zinc-blende aluminum arsenide in F-43m, Ge substituting for Al | r2SCAN | germanium Bader net charge at a total defect charge of +1: 0.56 e
otherwise clean Si(001)-2×1, reaction H* + H* → H2(g) (recombinative desorption) at neighbouring atoms of two dimers in one row (Si-H and Si-H), 2.36 nm² cell | RPBE//r2SCAN+rVV10 (remark: not checked against measurements; a bare dimer is flat rather than buckled in some state; the reference surface relaxed to a lower form) | reaction energy with products at infinite separation: 1.38 eV | surface reaction energy excluding product desorption: 1.91 eV
wurtzite AlN with O on 6.25% of the anion sites and compensating vacancies on 2.08% of the cation sites, (0001) film at -2% biaxial strain, Al47N45O3 cell | r2SCAN+rVV10 (remark: not checked against measurements) | ε<sub>⊥</sub>(0) relative to c at fixed strain: 7.29 | ε<sub>∥</sub>(0) for E ∥ c at fixed strain: 8.78
O interstitial in amorphous In-Zn-O (In:Zn = 1:2), where at net charge 0 the defect is a peroxide dumbbell, its two O ends bound to Zn at 2.04/2.05/2.11 Å and 2.01/2.02 Å respectively | HSE06 (remark: a learned potential made the glass; not checked against measurements, and a related check on crystals missed; a single hole may be bound too weakly; one site in one model) | transition level ε(0/-1) measured down from the CBM: -0.17 eV | transition level ε(-1/-2) measured down from the CBM: 0.62 eV | transition level ε(0/-1) measured from the VBM: 2.16 eV | transition level ε(-1/-2) measured from the VBM: 1.37 eV
amorphous SiO<sub>2</sub> after drying, with 1.4 free OH/nm² and exposed, strained Si centers, Hf atom (in F2Hf; bonded to 2 F, and to 3 O of the surface) of reacted HfF4 (split into F2Hf (on O) and 2 × F (on Si)), θ = 0.69 nm⁻² | PBEsol ΔSCF on r2SCAN+rVV10 geometries (remark: its lab check passed, but had no case like this; one small patch, and a learned potential made the glass; the surface is metastable, as it has a lower form; its calibration, in a metal, may not carry over; other products may be lower; less sure for a transition metal in a compound) | Hf 4f7/2 binding energy (referenced to the vacuum level of the adsorbate-free surface, calibrated to one measured line): 22.77 eV
β-Si<sub>3</sub>N<sub>4</sub>(0001) slab terminated by 6.0 NH<sub>2</sub> and 6.0 NH per square nanometer of surface, N atom (in AlCl2H5HfN3; bonded to 2 H, Al and Hf) of the adsorbed product of the step Hf-N-H* + AlCl3 → Hf-N-AlCl2* + HCl (earlier: HfCl4 binds at N-H and loses Cl as HCl, then NH3 replaces the grafted group's Cl with NH2, releasing HCl (three times)), θ = 0.67 nm⁻² | HSE06 ΔSCF on r2SCAN+rVV10 geometries (remark: its lab check passed, but had no case like this; the product may have lower forms) | N 1s binding energy (referenced to the vacuum level of the adsorbate-free surface, calibrated to one measured line): 402.13 eV | ΔBE(N 1s) vs. the substrate peak: 1.70 eV
clean molybdenum (110) surface, reaction WCl5 → WCl4* + Cl* (dissociative adsorption), slab model with a 1.12 nm² lateral cell | r2SCAN+rVV10 (remark: this method missed its lab check on barriers; no saddle was found) | E<sub>a</sub> from the start of the path: 0.00 eV
SiIN(C(CH<sub>3</sub>)(NCH<sub>3</sub>))(CH<sub>3</sub>)* → SiN(C(CH<sub>3</sub>)(NCH<sub>3</sub>))(CH<sub>3</sub>)* + I* on the Ni/Si-terminated NiSi(111) surface | r2SCAN+rVV10//rev-vdW-DF2 (remark: the same calculation in rev-vdW-DF2 missed its lab check; the surface itself rearranges) | energy barrier for the surface reaction from the adsorbed initial state: 0.17 eV